Computed values

When the encounter complex in the gas-phase protolytic reaction of Ta(CH₃O)₄(NH₂) with NH₃ yielding Ta(CH₃O)₃(NH₂)₂ and CH₃OH (singlet state) is calculated with ωB97X-D3(BJ), the entropy at 298 K and 1 bar relative to the separated reactants is -153.9 J/(mol K) and the total Hirshfeld charge on the first reactant's atoms is -0.24 e.
We ran PBEsol on HSE06 geometries on the S–O complex (S_{C}–Oᵢ) in 4H-SiC (4H polytype, charge +1, spin 1/2, on the quasi-cubic site of C, about C1 symmetry, nucleus: C with 3 Si at 1.80 to 1.90 Å, with the most spin) (remark: this charge is never the stable one) and found that its isotropic ¹³C hyperfine coupling a is 58.4 MHz, its axial ¹³C hyperfine coupling b (A∥ = a + 2b) is 51.6 MHz and its net spin on the atom (in its Voronoi cell) is 0.542 electrons.
When W interstitial in hydrogenated amorphous silicon carbonitride (a-SiCN:H, 39 at.% H) (defect charge +1, E_F at mid-gap, mean over cells (lowest-energy site in each)) is calculated with r2SCAN (remark: not checked against measurements; the glass is a bond-switching model), the solution energy (against bulk W) is 4.54 eV and the solution energy (against a free W atom) is -3.38 eV.
We ran LAK ΔSCF on r²SCAN geometries on a Zn atom (neighbours O at 1.97, 1.98 and 2.00 Å; H at 1.68 Å; nearest metal Ga at 3.12 Å; 1.68 Å from the defect) at an O vacancy holding one H (charge +1; as H on metal; the missing O was bonded to 1 Ga and 3 Zn; nearest metals Zn at 1.7 Å, Zn at 2.1 Å, Zn at 2.2 Å, Ga at 3.0 Å and Zn at 3.4 Å) in amorphous gallium-zinc oxide (1:5 Ga:Zn) (remark: not checked against measurements; a learned potential made the glass; without the cell's charged background, about 0.2 eV higher per unit of positive charge) and found that its core-level Zn 2p binding-energy shift (relative to its element's mean in the defect-free film) is 0.23 eV.
When the gas-phase dissociative electron attachment e⁻ + CuH(vtms) → CuH⁻ + SiMe3(vinyl) (vtms: vinyltrimethylsilane) is calculated with CCSD(T)//ωB97X-D3(BJ) (remark: not checked against measurements), the thermochemical threshold energy at 0 K is 1.00 eV.
We ran transition-state theory with Eckart tunneling on CCSD(T)//ωB97X-D3(BJ) on the gas-phase abstraction Sn(CH3)4 + OH → Sn(CH2)(CH3)3 + H2O (remark: this method's rates of abstraction were about tenfold off measurements; its basis overbinds saddles with such heavy atoms, so the barrier is probably too low) and found that its log10 of the rate constant in cm³ molecule⁻¹ s⁻¹ (100 °C, high-pressure limit) is -12.7, its log10 of the rate constant in cm³ molecule⁻¹ s⁻¹ (200 °C, high-pressure limit) is -12.5, its log10 of the rate constant in cm³ molecule⁻¹ s⁻¹ (300 °C, high-pressure limit) is -12.4 and its log10 of the rate constant in cm³ molecule⁻¹ s⁻¹ (400 °C, high-pressure limit) is -12.2.
When the reaction Rh(cod)(Cp)* → Rh(Cp)* + cod* on Rh(111) precovered with 7.6 O per nm² (1.57 nm² cell, cod: 1,5-cyclooctadiene) is calculated with rev-vdW-DF2 (remark: this method missed its lab check on clean surfaces' barriers; the layer has a lower arrangement that the search missed; the saddle has no imaginary mode on a rigid slab; the search may have missed a lower arrangement of the layer; DFT didn't follow the whole path; the clean surface's value is doubtful), the energy of the transition state less that on the clean surface, both relative to the gas is 0.38 eV.
We ran rev-vdW-DF2//r²SCAN+rVV10 on the reaction Ba* + F* + H2(g) → BaH* + HF(g) at a top Ba atom (originally bonded to 7 F) on (111)-oriented BaF₂ surface (1.48 nm² slab cell) (remark: not checked against measurements) and found that its reaction energy of the ligand's uptake is 2.45 eV.
We ran r2SCAN on Al₂Au (space group Fm3̄m) (fluorite, sheared on the (001) plane in the [110] direction, all other stresses relaxed to zero) (remark: past the first instability in r2SCAN) and found that its true shear stress (at 28% shear strain) is 11.8 GPa.
We ran r²SCAN+rVV10 + harmonic transition-state theory on rescaled r²SCAN geometries and vibrations on P hopping between interstitial positions in Ta (space group Im3̄m) (remark: not checked against measurements; most of the impurity would be trapped at vacancies, so a measured diffusivity would be lower) and found that its log10 of the diffusivity in m²/s (100 °C) is -19.4, its log10 of the diffusivity in m²/s (400 °C) is -13.4, its log10 of the diffusivity in m²/s (800 °C) is -10.7, its activation energy of diffusion (Arrhenius slope at 400 °C) is 0.99 eV and its log10 of the diffusion prefactor D0 in m²/s (400 °C) is -6.0.
When the first transition state in the aqueous cleavage of the Si-C bond of Si(CH3)(OH)2-CH3 (a cluster model of a low-k organosilicate) by water (3 further explicit waters, in pure water, dissociative path; at this point: Si-C breaks and 3 H transfers) is calculated with ωB97M-V/SMD//B3LYP-D4, the Si-C Wiberg bond order (bond to the leaving group) is 0.44, the intrinsic atomic orbital charge on the central Si is 1.73 e and the intrinsic atomic orbital charge on the leaving C is -0.92 e.
We ran RPBE on rescaled r²SCAN geometries on a free-standing 1.24 nm thick (111) film of TiSi2 (space group Fddd) (with a the shortest axis and c the longest, 20 atomic layers, both faces Si-terminated and cut 0.28 Å above the next Si layer, with 4.4 F atoms/nm² adsorbed in an ordered layer on the top face) and found that its density of states at the Fermi level (per atom of the conductor) is 0.532 states/(eV atom).